## La2SnS5 (Pbam)
HSE06 results
calculated energy band gap: 0.58 eV

## Mg2NbN3 (P21/c)
HSE06 results
calculated energy band gap: 2.22 eV

## NaAgAs (Imm2)
HSE06 with spin-orbit coupling results
calculated energy band gap: 0.00 eV

## CuMg2InSe4 (Cm)
HSE06 results
calculated energy band gap: 1.00 eV

## NaGaS2 (I-42d)
HSE06 results
calculated energy band gap: 3.80 eV

## Ga2BiSb (I-42d)
rev-vdW-DF2 results
calculated energy band gap: 0.00 eV

## LaNbGe3 (P63/mmc)
r2SCAN results
calculated energy band gap: 0.00 eV

## Ba3Si4P6 (P21/m)
DD-r2SCANH with spin-orbit coupling results
calculated energy band gap: 1.23 eV

## Hg2CdTe2S (Cmc21)
HSE06 results
calculated energy band gap: 0.66 eV

## TaBO4 (I41/amd)
HSE06 results
calculated energy band gap: 5.25 eV

## delafossite SmCuO2
HSE06 results
remark: 4f levels left out
calculated energy band gap: 3.80 eV

## Ca4Al2Si2O11 (C2)
HSE06 results
calculated energy band gap: 6.57 eV